Calculated properties

At the r²SCAN+rVV10 level, orthorhombic BaZnAs2 (Pnma) shows a mass density of 5.87 g/cc, a decomposition energy ΔEd (compound minus competing phases) of 23 meV atom⁻¹, an atomisation energy per atom of 3.39 eV atom⁻¹ and an electronic DOS g(EF) of 0.04 per eV per atom.
At the PBE0 level, Li2Y2ScAlP2N8 (P-4) shows a mean atomic volume of 12 Å³ per atom.
According to r²SCAN+rVV10, tetragonal MgIn2SeS3 (P4_1) has a formation energy from the elements of -1.0 eV atom⁻¹.
According to r²SCAN+rVV10, monoclinic Bi7RuO8(NO3)8 (P2) has a total magnetic moment per atom of 0.1 μB per atom.
According to r2SCAN, LiV4Zn3 (C2/m) has a total magnetic moment per atom of 0.0 μB per atom.
According to r2SCAN, monoclinic Co15RuAl15B (Cm) has a mean atomic volume of 11 Å³ per atom.
According to r2SCAN, tetragonal NaMgSbO4 (I-42d) has a computed bandgap of 2.9 eV.
At the r2SCAN level, Ca4PtO6 (R-3c) shows a bulk modulus B of 120 GPa.
According to r2SCAN, the (123) surface of Sc6Ni5 (Immm) (no spin) has a surface energy γ of 1.4 J/m^2.
According to HSE06, a neutral O vacancy defect (VO) in trigonal CaAs2O6 (P-31m) has a change in total cell magnetization due to one vacancy of 0.00 μB.
At the r2SCAN level, tetragonal Mg5RhPd5Pb (I-4m2) shows a modulus of rigidity of 39 GPa and an elastic modulus of 104 GPa.
According to r2SCAN, the monoclinic FeCoGe2(001) surface (P2_1) has a surface energy γ of 1.2 J/m^2.